* Dy3ScS6 (R3): HSE06 (remark: 4f levels left out) theoretical direct band gap 3.39 eV
* Ba2CoO4 (Cmcm): r2SCAN theoretical density 5.15 g/cm3, cohesive energy 5.09 eV/atom
* AlTeBr (P2_1/c): r2SCAN+rVV10 enthalpy of formation -0.86 eV/atom
* Rb2AgGaF6 (Fm-3m): r2SCAN V/N 15.9 Å³ per atom
* ZrZn2Al2 (Cmmm): r2SCAN theoretical density 5.65 g/cm3, energy relative to the most stable decomposition products 30 meV atom⁻¹, cohesive energy 3.55 eV/atom, DOS(EF) 0.31 per eV per atom
* Si3O5(OH)2 (C2): r2SCAN+rVV10 V/N 11.6 Å³ per atom
* CrRuOs (Ama2): r2SCAN maximum local moment m_max 2.16 μ_B, magnetization 0.00 T, absolute spin polarisation at the Fermi level 0.0 %, FM stabilisation energy against the most favourable competing order -73 meV per magnetic atom
* BaSrZrO4 (Pbcm): r2SCAN net spin moment 0.00 μ_B/atom
* CaMnGe (Amm2): r2SCAN theoretical density 4.24 g/cm3, energy relative to the most stable decomposition products 98 meV atom⁻¹, cohesive energy 3.59 eV/atom, DOS(EF) 0.43 per eV per atom
* TiCoB (P-62m), compare: mixture: LDA against the same mixture energy above the competing phase assemblage in the local-density approximation -82 meV atom⁻¹
* CsSnI2Cl (Cm): r2SCAN V/N 44.5 Å³ per atom
* Sr2TaO3N (P4_2/m): r2SCANh theoretical VBM–CBM gap 2.02 eV
* TbTaON2 (Pnma): PBE theoretical density 10.17 g/cm3, energy relative to the most stable decomposition products 36 meV atom⁻¹
* magnesium indium selenide (MgIn2Se4) (C2/m), gap: G0W0, wavelength: 589, thickness: 500: an independent-particle absorption spectrum (r2SCAN+rVV10, shifted to G0W0's gap) theoretical absorption onset relative to the band gap 0.22 eV, refractive index at a wavelength of 589 nm 2.63, optical anisotropy Δn (589 nm) 0.075
* Li5BiO4 (C2): r2SCAN net spin moment 0.00 μ_B/atom
* V3NiN (Cmcm): PBE enthalpy of formation -0.60 eV/atom
* Ti3Pt4Sb4 (R3m): HSE06 theoretical VBM–CBM gap 0.00 eV
* FeF4 (P21/c): r2SCAN+U theoretical density 3.50 g/cm3, energy relative to the most stable decomposition products 29 meV atom⁻¹
* tantalum oxytrifluoride (TaOF3) (Immm): r2SCAN+rVV10 K0 86 GPa
* Th3Ni3Sb4 (I-43d): r2SCAN net spin moment 0.00 μ_B/atom
* TaCoP (Pnma), double counting: fixed, kelvin: 600: PBEsol+DMFT at 600 K with a fixed double counting share of the density of states projected onto magnetic ions at the poorer gap edge in dynamical mean-field theory (0 if there is no gap or a wide band sets it) 0.0 %
* OsPtAl2 (P4/mmm): r2SCAN theoretical density 13.31 g/cm3, energy relative to the most stable decomposition products -16 meV atom⁻¹, cohesive energy 6.09 eV/atom, DOS(EF) 0.13 per eV per atom
* CuFeO(OH)2F (Cc): r2SCAN net spin moment 0.00 μ_B/atom
* LiRuO3 (R3c): r2SCAN net spin moment 0.00 μ_B/atom
* Sr5Co2Fe2O11 (Aea2): r2SCAN+U theoretical density 5.21 g/cm3
* Ba2FeSbO6 (Cmmm): r2SCAN+U theoretical density 6.78 g/cm3, energy relative to the most stable decomposition products 24 meV atom⁻¹
* Ag5BiSe4 (Cmc2_1): r2SCAN+D4 theoretical VBM–CBM gap 0.45 eV
* Co2As2O5 (C2): r2SCAN+U theoretical density 4.05 g/cm3
* Mn4Ge (I4/m): r2SCAN enthalpy of formation -0.13 eV/atom
* LaHSe (P6_3/mmc): PBE net spin moment 0.00 μ_B/atom
* AgCuBr4 (C2/c): rev-vdW-DF2 theoretical VBM–CBM gap 0.00 eV
* spinel cobalt ferrite: r2SCAN+U maximum local moment m_max 4.00 μ_B, magnetization 1.08 T, FM stabilisation energy against the most favourable competing order -93 meV per magnetic atom; vs experiment: saturation magnetisation 0.503 T (spinel, 293 K)